DFT results

Compound	Space group	Case	Method	Remark	Result
(110)-oriented antifluorite Rb2O surface	-	19.0 Å film	DFT-LDA	-	surface energy per unit area 0.45 J/m²
intermetallic Zn3Al	#123	-	mBEEF	doubtful	mean Fermi velocity ⟨vF⟩ 12.16 10⁵ m/s
Ag2HgGeSTe3	#8	P replacing S (P_S), 1 in 4	HSE	-	theoretical largest Eg near the Fermi energy 0.398 eV; theoretical energy gap between occupied and unoccupied states 0.000 eV
mercury sulfide (HgS)	#136	(110) slab, 12.7 Å film	r2SCAN+D3(BJ)	-	surface energy per unit area 0.35 J/m²
zirconium titanium cobalt germanide (ZrTi3Co4Ge4)	#6	-	r²SCAN	-	ρ 7.499 g/cm³; avg. NN distance rNN 2.443 angstrom; lattice constant a 6.304 angstrom; length of lattice vector b 3.817 angstrom; cell length c 7.003 angstrom; cell angle beta (conventional cell) 90.12 °
zirconium niobium antimonide (ZrNbSb)	#139	(001) slab, 14.9 Å film	r²SCAN	-	WF 3.31 eV
YTlSeTe	P-6m2	-	GGA-PBEsol	-	Debye temperature derived from elastic moduli 190.8 K
(001)-oriented intermetallic Ca5Pt2 surface	#15	7.5 Å film	GGA-PBEsol	-	surface energy per unit area 0.80 J/m²
zirconium molybdenum oxide (ZrMo2O8)	#12	Ta replacing Mo (Ta_Mo), 1 in 8	r2SCAN+rVV10	-	average nearest-neighbor distance at the 4-coordinate dopant site 1.878 angstrom; relative variation of the volume per atom 6.017 %
intermetallic Au2AgCuIn2	#115	-	r²SCAN	-	density of states within about 0.4 eV of the Fermi energy 0.363 states/eV per atom
Zr3CP	Cmcm	-	r²SCAN	-	E_form -1.21 eV/atom
(10-11)-oriented intermetallic MgZr2 surface	#12	8.2 Å film	GGA-PBEsol	-	WF 4.01 eV
intermetallic RuPtAl4	#166	neutral Ru antisite on the Al site (Ru_Al) (4-fold site), 24-atom cell, from the pure elements	DFT-LDA	doubtful: it includes the strain energy of another functional's geometry	formation energy E_f 2.19 eV
MgY2GeO6	R-3	neutral Ge-on-Mg antisite, 40-atom cell	r²SCAN	-	average outward displacement of the defect's nearest neighbors 0.082 angstrom; maximum host-atom displacement Δr_max 0.532 angstrom
Be13AsTe12	P-1	middle pair	MS-B86bl	doubtful: it includes the strain energy of another functional's geometry	pair interaction energy E_int (negative values indicate attraction) 0.029 eV
intermetallic Mg3ScNi4	#123	-	r²SCAN	-	density of states within about 0.2 eV of the Fermi energy 0.583 states/eV per atom